First-principles data

When Hf3F11 in C2 is calculated with r2SCAN meta-GGA, the average volume per atom is 13 Å³/atom.
When Hf3NaCs4H2F19 in P2_1/m is calculated with r2SCAN meta-GGA, the theoretical E_g (direct) is 7.85 eV.
When CdLuCCl in P-3m1 is calculated with r²SCAN+rVV10, the ρ is 7.48 g/cm3, the decomposition energy ΔE_d (compound minus competing phases) is 342 meV/atom and the cohesive energy is 4.57 eV/atom.
When Sn3Sc4 in I-43d is calculated with r2SCAN meta-GGA, the ρ is 5.32 g/cm3, the decomposition energy ΔE_d (compound minus competing phases) is 13 meV/atom, the cohesive energy is 4.42 eV/atom and the DOS(E_F) is 0.18 per eV per atom.
We ran r²SCAN+rVV10 on P2SeS2 in C2 and found that its ρ is 2.85 g/cm3, its decomposition energy ΔE_d (compound minus competing phases) is 22 meV/atom and its cohesive energy is 3.34 eV/atom.
When YRu in Pm-3m is calculated with anisotropic Eliashberg theory in PBEsol, the critical temperature within the anisotropic Migdal–Eliashberg formalism is 0.0 K.
When defect chalcopyrite Ga2HgSe4 is calculated with r²SCAN, of the electrons alone, at long wavelengths, the optical anisotropy Δn is 0.062 and the refractive index (RI) is 2.760.
When K3Sb in P63/mmc is calculated with r²SCAN+rVV10 with independent particles and r²SCAN+rVV10's gap, at long wavelengths, the Δn(ω→0) in the IPA is 0.161 and the n(0) (IPA) is 2.59.